Calculated properties

* doubly H-occupied O vacancy in amorphous InGaZnO4: HSE06 hybrid DFT (remark: a learned potential made the glass; not checked against measurements) standard deviation among sites of the energy per H to fill the vacancy from gaseous H2, empty vacancy at q = 0, filled vacancy at q = 0, Fermi level at the conduction band edge 0.18 eV, standard deviation among sites of the energy per H to fill the vacancy from gaseous H2, empty vacancy at q = +2, filled vacancy at q = 0, Fermi level at the conduction band edge 0.23 eV